First-principles data

According to HSE06 ΔSCF on r²SCAN geometries, the C-B pair (C_{Si}–B_{Si}) in 4H-silicon carbide (4H polytype, charge +1, on the Si site with 4 C at 1.88 to 1.89 Å, atom: Si with 4 C at 1.86 to 1.95 Å, 3.1 Å from the defect) (remark: such values missed their lab check; the frozen core may make Si's shifts 10 to 20% too large) has a ΔEB(Si 2p) relative to the same site in the perfect lattice of 0.62 eV and a Si 2p core-level binding energy shift relative to the average over Si sites in the perfect crystal of 0.60 eV.
According to HSE06 ΔSCF on r²SCAN geometries, the vacancy-Si pair (V_{O}–Si_{Hf}) in hafnon (hafnium silicate) (charge -2, atom: Si with 3 O at 1.89 to 2.02 Å, part of the defect) (remark: such values missed their lab check; the frozen core may make Si's shifts 10 to 20% too large) has a Si 2p core-level shift (CLS) referenced to the ideal bulk crystal of -1.46 eV.
According to r²SCAN ΔSCF on HSE06 geometries, a Si atom (bonded to 1 O at 1.66 Å and 2 C at 1.88 Å; 1.8 Å from the defect's centre; 0.9 Å into the 4H-SiC from the interface at the Si face (0001) of 4H-SiC) at a C vacancy (charge 0; 1.3 Å into the 4H-SiC from the interface at the Si face (0001) of 4H-SiC) in a stack of SiO2 on the basal planes of 4H-SiC (remark: atoms' shifts narrowly missed their lab check; one small model of the interface; atoms move off their sites; the frozen core made Si's shifts 12% too large in test molecules) has an EB(Si 2p) − ⟨EB⟩(Si 2p inside defect-free 4H-SiC) of 0.37 eV.
At the HSE06 ΔSCF level, a Si atom (bonded to 1 H at 1.49 Å and 3 Si at 2.31 to 2.33 Å; bonded to the added H; 2.1 Å into the Si from the interface) at a Si vacancy with added H (charge 0; spin moment 1 μB; 3.0 Å into the Si from the interface) in a stack of Si(001)–SiO2 interface model 3 (remark: atoms' shifts narrowly missed their lab check; one small model of the interface; the mean of any spin-split line; atoms move off their sites; the frozen core made Si's shifts 12% too large in test molecules) shows a Si 2p binding energy shift with respect to the same atom without the defect of -0.02 eV.
According to r²SCAN ΔSCF on HSE06 geometries, a Si atom (bonded to 2 H at 1.48 to 1.49 Å, 1 O at 1.64 Å and 1 Ge at 2.38 Å; bonded to the added H; 0.2 Å into the amorphous SiO2 from the Si0.75Ge0.25/SiO2 interface at the channel's lower face) at interstitial H (charge 0; spin moment 1 μB; 1.4 Å into the amorphous SiO2 from the Si0.75Ge0.25/SiO2 interface at the channel's lower face) in a stack of HfO2 with an interfacial layer of SiO2 on Si0.75Ge0.25(001) strained to match silicon (remark: atoms' shifts narrowly missed their lab check; one small model of the interface; the alloy is an ordered stand-in; the mean of any spin-split line; the frozen core made Si's shifts 12% too large in test molecules) has a Si 2p binding energy shift with respect to the same atom without the defect of 0.17 eV.